First-principles data

Crystal & Symmetry & System & Functional & Remark & Result \\
\hline
monoclinic HfO2 & P21/c & Ca on Hf's site next to Ta on Hf's site, in its lowest form at each charge & DD-r²SCAN & not checked against measurements & relaxation volume in charge state -2 with the Fermi level at the valence band maximum 8.3 Å3; relaxation volume (charge state -2, electron reservoir at the CBM) 5.8 Å3 \\
a-InZnO (In:Zn = 2:1) & - & O atom (bonded to 3 In and 1 Zn; 2.88 Å from the defect) at interstitial H (charge +1; as a hydroxyl; nearest metals Zn at 2.4 Å, In at 2.5 Å, In at 2.6 Å, In at 2.7 Å and Zn at 2.8 Å) & r2SCAN & not checked against measurements; a learned potential made the glass; without the cell's charged background, about 0.2 eV higher per unit of positive charge; with the core hole its sign may differ & O 1s binding energy shift without final-state effects, relative to the O average in the defect-free film 0.11 eV; initial-state O 1s core-level binding energy shift relative to the same atom in the defect-free structure 0.12 eV \\
Y- and Mo-codoped o-Hf0.5Zr0.5O2 (Pca2₁), Y at 12.5% and Mo at 6.25% of the cation sublattice & - & relaxed lattice parameters and positions (zero stress), one Hf13Zr13Y4Mo2O64 SQS, no configurational averaging & r2SCAN & not checked against measurements & Hill-averaged bulk modulus 173 GPa; polycrystalline shear modulus in the Hill approximation 91 GPa \\
cyclo[CH(SiCl3)CHCHCHCH] adsorbed on Mo/Si-terminated tetragonal MoSi2(110) & - & - & optB88-vdW//rev-vdW-DF2 & the same calculation in rev-vdW-DF2 missed its lab check; some starts fell apart, so it may be short-lived & adsorption energy ΔE_ads (exothermic negative) -1.77 eV; formation energy referenced to gas-phase HCl, SiH4, CH4 and H2 1.55 eV \\
product complex (PC) for PtF6 + CH3OH → Pt(CH3O)F5 + HF (protolysis, gas phase) & - & triplet multiplicity & ωB97M-V//ωB97X-D3(BJ) & not checked against measurements; strong spin-orbit coupling is left out & enthalpy relative to the separated reactants at 298 K -190.8 kJ/mol \\
tetragonal SrTiO3 & I4/mcm & Au on Ti's site, net spin 0 μB at charge -1 and 1 μB at charge -2 & HISS & one charge is never the lowest (negative U); depends on the cell's size; may include a distortion of the host itself & mass-weighted lattice relaxation ΔQ between the -1 and -2 charge states 3.06 amu^½ Å; maximum ionic displacement between the -1 and -2 charge states 0.33 Å \\
a-InGaO (In:Ga = 1:1) & - & O atom (bonded to 3 Ga; 2.45 Å from the defect) at interstitial H (charge -1; as H on metal; nearest metals Ga at 1.7 Å, In at 1.8 Å, Ga at 2.7 Å, In at 3.1 Å and Ga at 3.3 Å) & r2SCAN & not checked against measurements; a learned potential made the glass; usually not the lowest form at this charge; includes a lasting rearrangement of the glass; without the cell's charged background, about 0.2 eV higher per unit of positive charge; with the core hole its sign may differ & O 1s binding energy shift without final-state effects, relative to the O average in the defect-free film 0.41 eV; initial-state O 1s core-level binding energy shift relative to the same atom in the defect-free structure 0.02 eV \\
amorphous SiO2 with 4.1 OH per nm² & - & reaction O-H* + O-InEt2* → (O)2InEt* + C2H6 (later ligand exchange; following O-H* + InEt3 → O-InEt2* + C2H6; the grafted In is bonded to one O and one OH of the surface), 1.45 nm² cell & r²SCAN+rVV10 & one patch of a glass that a learned potential made & top of the slab's occupied states referenced to vacuum before the step -6.17 eV; slab LUMO energy relative to vacuum before the reaction step -1.53 eV; slab HOMO energy vs. vacuum after reaction (any gas-phase product removed) -7.36 eV; slab LUMO energy relative to vacuum after the reaction step (any gaseous product removed) -2.10 eV \\
additional gallium atom in the amorphous TaB2 matrix & - & seeded in the largest open-volume sites and relaxed, site-averaged & RPBE on r²SCAN geometries & not checked against measurements; a learned potential made the glass; an estimate, as the glass settled further at some sites & E_sol (ref. bulk Ga) 1.45 eV \\
bond-breaking step Ir(CH2CHCH2)(CO)3* → Ir(CH2CHCH)(CO)3* + hydrogen adatom on iridium (111) with a preadsorbed NH density of 5.6 nm⁻² & - & 1.61 nm² of surface per periodic cell & rev-vdW-DF2 & this method missed its lab check on clean surfaces' barriers; the layer has a lower arrangement that the search missed; the barrier may be far too high, as the path may not begin at the reactant's lowest pose; the layer rearranges into a higher form than its reference, and a lower one may exist; the search may have missed a lower arrangement of the layer & apparent activation barrier, referenced to the gas-phase reactant -2.10 eV \\
W on Mo's site beside an adatom of H in free-standing monolayer 2H-MoTe2 & - & - & HSE06 & - & thermodynamically stable charge state with the Fermi level at mid-gap 1 e; q_max (stable charge states) 1 e; most negative stable charge state -1 e \\
In dangling bond (backed by two As and two O) near the Al2O3/In-terminated InAs(001) interface & - & 1.0 Å into the InAs from interface 1, the upper cation-terminated (001) face of InAs against Al2O3, Fermi level at the VBM of InAs, against H2 molecules & HISS & one site in one model; not converged with the cell's size; not checked against measurements & defect formation energy with the hydrogen-passivated site as the starting structure, charge +1 -1.96 eV \\
GaN & - & In–vacancy complex (In_Ga–V_N), ground-state structure at each charge state q & DD-r²SCAN & not checked against measurements & lowest eigenvalue of the elastic dipole tensor in charge state 0 (positive for lattice expansion) 1.3 eV; middle principal value of the elastic dipole tensor Pij at q = 0 (positive = expands the crystal) 1.6 eV; P1 in the 0 charge state (elastic dipole principal values ordered P1 ≥ P2 ≥ P3, positive for dilatation of the crystal) 13.5 eV \\
hydroxylated (0001) surface of α-Al2O3 at a bridging OH coverage of 15.3 nm⁻² & - & band of the bend of OH bonded to two Al (mixed with the symmetric Mo-O stretch of O bonded to two Al and Mo; the 3rd highest in wavenumber of 3 such; 2 modes per cell) at the reacting site after the step O-H* + (O)2MoF4* → (O)3MoF3* + HF (earlier: MoF6 binds at O-H and loses F as HF, then the grafted group loses F as HF to another O-H), cell covering 1.4 square nanometres & PBEsol & not checked against measurements; the product may have lower forms & IR band intensity per simulation cell (electric field along the surface normal) 72 km/mol \\
vapor-phase conversion of Ni(CH2CHCH2)2 and GeH4 into NiH(CH2CHCH2) and GeH3CH2CHCH2 by exchange of ligands & - & - & ωB97M-V//ωB97X-D3(BJ) & not checked against measurements; the saddle lies below the separated products & activation enthalpy at 298 K relative to the separated reactants on the singlet surface 77.9 kJ/mol \\
triclinic Ge4SeS3 & P-1 & interstitial Ag atom, ordered alloy & DD-RSH-CAM & - & nearest-neighbour Ag–Ge distance, charge state +1 2.49 Å; nearest-neighbour Ag–Ge distance, charge state -1 2.50 Å \\
bare In0.5Ga0.5As (110) substrate & - & C atom (bonded to 2 C and N) of intact adsorbed aniline, adsorbed at an areal density of 0.69/nm² & HSE06 ΔSCF on r²SCAN+rVV10 geometries & not checked against measurements; the alloy is an ordered stand-in; less sure, as electrons probably drifted into a level that the hole pulls down & ΔEB(C 1s) relative to C bound to N and 2 C in aniline(g) -0.31 eV \\
3C-SiC & F-43m & vanadium (V, which isn't a vacancy) on Si's site, net spin 1 μB at charge 0 and 2 μB at charge -1 & r2SCAN & one charge would lose its carrier to a band; such values missed their lab check & spectral width of the emission at T = 0 K (h⁺ capture, initial q = -1) 0.39 eV \\
an O vacancy near the interface of SiO2 on Ge(001) & - & 0.5 Å into the amorphous SiO2 from interface 1, total charge 0, reaction: Si-Ge + H2O → Si-OH + H-Ge & r²SCAN+rVV10 & one path at one site in one model; may include a change elsewhere in the stack; not checked against measurements & EIS − E(site⁰) − E(H2O, gas) -0.63 eV; energy change from the isolated neutral site and gaseous H2O to the final state -0.90 eV \\
uncovered (111) face of platinum & - & Si atom (in C2H6Si; bonded to 2 C, and to 2 Pt of the surface) of the adsorbed product of the step SiMe3* → SiMe2* + Me* (earlier: SiMe3(NMe2) dissociates at its bond to NMe2), adsorbed at an areal density of 0.94/nm² & r²SCAN+rVV10 & the program warned about the relaxation's electronic state; the product may have lower forms & Si–C bond length 1.88 Å; length of the Si-Pt bond to the substrate 2.32 Å; Δz above the uppermost heavy atom of the adsorbate-free surface 2.0 Å \\
Ge-doped BP (F-43m, 3.12% of B sites substituted, 1.3×10²¹ cm⁻³) & - & without spin-orbit coupling, periodic arrangement of neutral dopant atoms, undoped bulk r2SCAN cell dimensions & r2SCAN & not checked against measurements & ratio of free-electron concentration to dopant concentration 1 \\
SiHCl3* → SiCl3* + H* on Br-precovered, Si-terminated Mo3Si(110) (7.4 Br/nm²) & - & 1.35 nm² of surface per periodic cell & RPBE//rev-vdW-DF2 & the layer rearranges into a higher form than its reference, and a lower one may exist; DFT didn't follow the whole path & apparent activation barrier, referenced to the gas-phase reactant 2.71 eV \\
zinc-blende GaSb & F-43m & Zn on Ga's site next to a vacancy of Sb, in its lowest form at each charge & HSE06 & not checked against measurements & lowest eigenvalue of the elastic dipole tensor in charge state +2, with the Fermi level at the VBM (positive for lattice expansion) 7.5 eV; intermediate principal value of the elastic dipole tensor (positive = expansive) for charge state +2, Fermi level at the VBM 10.2 eV; P1 in the +2 charge state for EF = Ev (elastic dipole principal values ordered P1 ≥ P2 ≥ P3, positive for dilatation of the crystal) 10.2 eV \\
a-GaZnO (Ga:Zn = 5:1) & - & O atom (bonded to 3 Ga; 2.71 Å from the defect) at an O vacancy holding two H (charge 0; as two H on metals; the missing O was bonded to 3 Ga; nearest metals Ga at 1.7 Å, Ga at 1.9 Å, Ga at 2.0 Å, Ga at 3.2 Å and Zn at 3.2 Å) & HSE06 on r²SCAN geometries & such values missed their lab check; a learned potential made the glass; includes a lasting rearrangement of the glass & nuclear quadrupole coupling constant C_Q of ¹⁷O 5.79 MHz \\
the gas-phase protolysis MoO2(acac)2 + HCOOH → MoO2(HCOO)(acac) + Hacac & - & Hacac: acetylacetone (enol), acac: acetylacetonate & transition-state theory with Eckart tunneling on r²SCAN-D4//ωB97X-D3(BJ) & the same calculation in ωB97M-V missed its lab check on rates; overstated, as the saddle lies below the reactants & log10 k at 100 °C (high-pressure limit, k in cm³ molecule⁻¹ s⁻¹) -13.0; log10 k at 200 °C (high-pressure limit, k in cm³ molecule⁻¹ s⁻¹) -13.4; log10 k at 300 °C (high-pressure limit, k in cm³ molecule⁻¹ s⁻¹) -13.7; log10 k at 400 °C (high-pressure limit, k in cm³ molecule⁻¹ s⁻¹) -13.8 \\
cubic InAl3P4 & P-43m & Si on the In site, ordered alloy, chemical potentials referenced to the elemental phases & rev-vdW-DF2 with HSE06 band edges & not checked against measurements & formation energy (EF = Eg/2) 0.05 eV; equilibrium charge state for a mid-gap Fermi level 1 e \\
SiH4* decomposition to SiH3* and H* on the (110) face of molybdenum carrying 1.7 acetylacetonate groups per square nanometer & - & 1.75 nm² cell, acac: acetylacetonate & optB88-vdW//rev-vdW-DF2 & not checked against measurements; the layer rearranges into a higher form than its reference, and a lower one may exist; an adsorbed state may be short-lived; it may split as it lands; the search may have missed a lower arrangement of the layer & reaction energy with each species adsorbed separately -0.71 eV \\
the reaction Sc(MeCp)3* → Sc(MeCp)2* + (MeCp)* on Al/Sc-terminated Al3Sc(111) precovered with 6.9 H per nm² & - & 2.03 nm² cell & r²SCAN+rVV10//rev-vdW-DF2 & the same calculation in rev-vdW-DF2 missed its lab check on clean surfaces' barriers; the surface itself rearranges; the barrier may be too high, as the path starts above the reactants' lowest state; the search may have missed a lower arrangement of the layer; no saddle was found on the path & energy of the highest point on the proposed path relative to the adsorbed reactant 0.52 eV \\
cubic SiC (3C, F-43m) with 3.12% of the carbon atoms replaced by oxygen (1.5×10²¹ cm⁻³) & - & periodically repeated neutral impurity with 3m point symmetry, at the pure host's r2SCAN lattice constants, SOC not included & TASK on r²SCAN geometries & not checked against measurements; another form is close in energy, and other methods may prefer it & Fermi level relative to the conduction band minimum of the undoped host at the same electron concentration with a jellium background 1.041 eV \\
H-terminated Si(110) (apart from the reaction site) & - & band of the Si-H stretch of SiH3 bonded to Si (2 modes per cell) at the reacting site after the step Si2H6(g) → Si2H5* + H* (at two bonded surface atoms (bare Si and bare Ge)), cell covering 1.3 square nanometres & rev-vdW-DF2 & the product may have lower forms & average bond length for the stretching mode 1.497 Å \\
amorphous In-Ga-Zn-O (In:Ga:Zn = 1:3:2) & - & O vacancy with one H 3.6 Å away (charge 0; as H on metal; the missing O was bonded to 1 Ga and 3 Zn; the metals nearest to the vacant site are Zn at 1.4 Å, Ga at 1.8 Å, Ga at 3.2 Å, Zn at 3.4 Å and Ga at 3.6 Å) & HSE06 on r²SCAN geometries & not checked against measurements; a learned potential made the glass; this form is never the stable one in HSE06 & root-mean-square width of the entire electron spin resonance spectrum arising from indium, gallium and hydrogen hyperfine interactions 64.2 mT; second-moment width √M2 of the full In, Ga and H ESR hyperfine envelope omitting the nucleus with the largest share of M2 3.7 mT; spin participation ratio (as a fraction of a cell of about 170 atoms) 0.031 \\
the third transition state in the aqueous cleavage of the Ti-N bond of TiF3-NHTi(OH)3 (a cluster model of the oxidised surface of a nitride of Ti) by HO2⁻ (keeping its O-O bond) & - & 3 further explicit waters, etchant at 1 mol/L, a path on which the metal first binds the new group; at this point: 2 H transfers & B3LYP-D4/C-PCM & - & Ti–N distance to the leaving group 2.096 Å; unsigned wavenumber of the imaginary mode 522 cm-1 \\